Computed values

When Mn5Fe2O8 in P1 is calculated with r²SCAN+U, the V/N is 11.0 A^3/atom.